Computed values

unimolecular rate theory on CCSD(T)//PBE0-D3(BJ) predicts that gaseous CH3CHCHC(CH3)O (10 Pa in 100 Pa of N2) (remark: the same calculation in ωB97M-V missed its lab check on main-group rates; faster routes may be missing) has a decadic logarithm of the maximum total rate coefficient for single-step unimolecular decomposition in s⁻¹ at 100 °C of -30.8, a decadic logarithm of the maximum total rate coefficient for single-step unimolecular decomposition in s⁻¹ at 200 °C of -20.3, a decadic logarithm of the maximum total rate coefficient for single-step unimolecular decomposition in s⁻¹ at 300 °C of -13.4, a decadic logarithm of the maximum total rate coefficient for single-step unimolecular decomposition in s⁻¹ at 400 °C of -8.5 and a temperature at which the upper bound on the total single-step unimolecular decomposition rate constant reaches 0.01 s⁻¹ of 605 °C.